Simulation summary

compound, symmetry, system, method, remark, result
CdMg4Mn3S4Te4, Cm, -, SevenNet-0 (machine-learned potential), -, volume 27.9 Å³ per atom
La6IrTe2, P-62m, -, DFT-PBEsol, -, density of states within about 0.4 eV of the Fermi level 0.974 states/eV per atom; shear modulus (Hill average) 32.12 GPa; Young's modulus (Hill average) 81.21 GPa; elastic constant C11 96.70 GPa; elastic constant C12 41.36 GPa; elastic constant C13 36.60 GPa
As3Nb4P3Ta2, Imm2, "neutral Ta-site vacancy (VTa) (next to 2 As and 4 P), 48-site supercell", DFT-r2SCAN, -, mean outward shift of the defect site's first shell of neighbours -0.024 Å; largest shift of a host atom 0.105 Å
AlHf4N2Zn, P-6m2, -, DFT-PBEsol, -, calculated band gap 0.00 eV
Nb2WMo, F-43m, "neutral Nb-on-Mo antisite, 32-atom cell, from the pure elements", DFT-HSE06, doubtful: it includes the strain energy of another functional's geometry, formation energy 0.11 eV
Ca2RhIn3, R-3m, "neutral Ca-on-Rh antisite, 24-atom cell", DFT-HSE06, -, density of states within about 0.4 eV of the Fermi level 0.397 states/eV per atom
AgAu2Se4V, P-42m, -, rSCAN, -, formation energy -0.31 eV per atom
beta-MoGe2, I4/mmm, "Pt substituting for Ge, 1 in 18", r2SCAN+SOC, -, density of states within about 0.4 eV of the Fermi level 0.372 states/eV per atom
BaPd2S4, P21/m, "Bi on the S site (BiS) (next to 1 S), 1 out of 16", DFT-PBEsol, -, net spin moment of the cell 1 μB; largest spin moment on one atom 0.230 μB
Pb4SnTe5, Immm, "(100) surface, 9.1 Å film", DFT-PBEsol, -, surface energy 0.29 J/m²
Co5RuTa2, Cmmm, "Nb on the Ta site (NbTa), 1 out of 8", OFR2, -, density of states within about 0.4 eV of the Fermi level 1.035 states/eV per atom
Al4MgY, -, "film, in (100) orientation,, film thickness ca. 9 Å, Miller–Bravais indices {11-20} in the hexagonal parent, Zn substitution at the outermost Mg positions", HSEsol, -, calculated band gap 0.00 eV